r2SCAN run on P_Al substitutional defect at the RuAl(110)/Ti(0001) coincidence-lattice interface, one solute atom per 1.26 nm², matched at 10:18 surface cells, rotated by 5.3°, Ti strained by -2.2% and -4.2% (remark: not checked against measurements; an idealized interface, with no sites tried inside the Ti; the conductor would break within itself first) finished: free surface segregation energy, substitutional bulk RuAl reference, solute at the Ti fracture surface, negative for binding = 1.10 eV